Simulation summary

Crystal, Symmetry, System, Functional, Result
MnFe₂Pt₂Ni₅, No. 12, "neutral antisite platinum on the nickel sublattice (next to 4 Fe, 3 Mn, 4 Ni and 1 Pt), 30 atoms/cell", HSEsol, D(E) averaged from about 0.4 eV below to about 0.4 eV above EF 0.287 states/eV per atom; spin polarisation near the Fermi level -33.15 %; net spin magnetic moment per cell 45.7 μB; max. atomic spin moment ms 3.919 μB
W₂Ru₃Ir₃, No. 6, "silver substitutional on iridium (site 3 of 3), 1/12 substitution", r2SCAN+SOC, D(E) averaged from about 0.4 eV below to about 0.4 eV above EF 0.504 states/eV per atom
Ir2Ni3Cu3Al8, P4mm, "neutral Ir vacancy (8-fold site), 32-atom cell", GGA-PBEsol, D(E) averaged from about 0.4 eV below to about 0.4 eV above EF 0.314 states/eV per atom
TiIrGe, Pnma, -, HSE06, D(E) averaged from about 0.4 eV below to about 0.4 eV above EF 0.520 states/eV per atom
Ti2CF2, -, "neutral F vacancy in a sheet, 45-atom cell", LDA, D(E) averaged from about 0.4 eV below to about 0.4 eV above EF 0.368 states/eV per atom
CuCr2O4, I41/amd, "Ga substituting for Cu, 1 in 4", optPBE-vdW, D(E) averaged from about 0.4 eV below to about 0.4 eV above EF 0.434 states/eV per atom; spin polarisation near the Fermi level 96.93 %; net spin magnetic moment per cell 22 μB; max. atomic spin moment ms 2.734 μB
MgRh2Si, P4/mmm, "Zn substituting for Mg, 1 in 8", LDA, D(E) averaged from about 0.4 eV below to about 0.4 eV above EF 0.343 states/eV per atom
Al, No. 139, "substitutional ruthenium, with 1.56% ruthenium", r2SCAN+SOC, D(E) averaged from about 0.4 eV below to about 0.4 eV above EF 0.347 states/eV per atom